First-principles data

[PBEsol on HSE06 geometries] monoclinic gallium oxide, Be_Ga-F_O, charge +1, spin 1/2, on the Ga site with 4 O at a mean 1.84 Å and the O site with 3 Ga at a mean 1.91 Å, about C1 symmetry, nucleus: Be with 3 O at 1.59 to 1.74 Å and 1 F at 1.71 Å, part of the defect, 1.74 Å from the atom with the most spin: isotropic hyperfine coupling constant for ⁹Be = 1.76 MHz, dipolar hyperfine coupling constant T of ⁹Be (A∥ = a_iso + 2T) = -0.88 MHz, ⁹Be nuclear quadrupolar coupling constant C_Q = -0.82 MHz, Voronoi atomic spin population ρ = -0.004 electrons
[HSE06] wurtzite GaN (space group P63mc), B on Ga's site next to interstitial Be, charge +1, spin 1/2, about Cs symmetry, nucleus: Be with 3 N at 1.62 to 1.80 Å, 1 B at 1.89 Å and 3 Ga at 2.38 to 2.54 Å, part of the defect, 1.89 Å from the atom with the most spin (remark: this charge is never the stable one): isotropic hyperfine coupling constant for ⁹Be = 0.47 MHz, dipolar hyperfine coupling constant T of ⁹Be (A∥ = a_iso + 2T) = -0.74 MHz, ⁹Be nuclear quadrupolar coupling constant C_Q = -1.25 MHz, asymmetry parameter η = 0.51, Voronoi atomic spin population ρ = 0.023 electrons, p-projected spin magnetization within the atom's PAW sphere = 0.009 electrons
[HSE06] AlN (aluminum nitride), Be_Al-Ca_Al, charge -1, spin 1/2, about C1 symmetry, nucleus: Be with 4 N at 1.79 to 1.82 Å, part of the defect, 1.79 Å from the atom with the most spin: isotropic hyperfine coupling constant for ⁹Be = 4.64 MHz, dipolar hyperfine coupling constant T of ⁹Be (A∥ = a_iso + 2T) = -0.98 MHz, ⁹Be nuclear quadrupolar coupling constant C_Q = 0.35 MHz, asymmetry parameter η = 0.37, Voronoi atomic spin population ρ = -0.008 electrons, s contribution to the site's PAW-sphere spin magnetisation = -0.003 electrons